Simulation summary

## RbTlS2 [I4/mcm, #140]
DFT (r2SCAN) results
volumetric mass density: 5.16 g/cm^3
energy relative to competing phases: 19 meV per atom
atomisation energy per atom: 2.96 eV/atom

## Cd3Zn2TeSe4 [Imm2, #44]
r²SCAN+rVV10 results
volumetric mass density: 5.64 g/cm^3
energy relative to competing phases: 29 meV per atom
atomisation energy per atom: 2.76 eV/atom

## NaLa2BiTeSe [P-3m1, #164]
rev-vdW-DF2 results
volumetric mass density: 6.05 g/cm^3
energy relative to competing phases: 17 meV per atom

## CsK2As [Fm-3m]
r²SCAN+rVV10 results
volumetric mass density: 3.47 g/cm^3
energy relative to competing phases: -8 meV per atom
atomisation energy per atom: 1.90 eV/atom

## La2Pd11Ga3Th4O10 [Cmcm, #63]
DFT (r2SCAN) results
volumetric mass density: 9.66 g/cm^3
energy relative to competing phases: 52 meV per atom
atomisation energy per atom: 6.10 eV/atom
DOS at the Fermi level: 0.23 per eV per atom

## MgCdZnAsP [P3m1, #156]
r²SCAN+rVV10 results
volumetric mass density: 4.98 g/cm^3
energy relative to competing phases: 50 meV per atom
atomisation energy per atom: 2.66 eV/atom

## Ba8Rh2Pt [C2/m, #12]
r²SCAN+rVV10 results
volumetric mass density: 4.89 g/cm^3
energy relative to competing phases: 40 meV per atom
atomisation energy per atom: 3.52 eV/atom
DOS at the Fermi level: 0.68 per eV per atom

## rhombohedral Ni3S2, no spin
DFT (r2SCAN) results
volumetric mass density: 6.08 g/cm^3
atomisation energy per atom: 4.38 eV/atom
DOS at the Fermi level: 0.406 per eV per atom
experiment: Ni3S2 (R32): cohesive energy = 4.3 eV per atom; Ni3S2 (heazlewoodite, R32): density = 5.82 g/cm³ (measured specific gravity, natural mineral)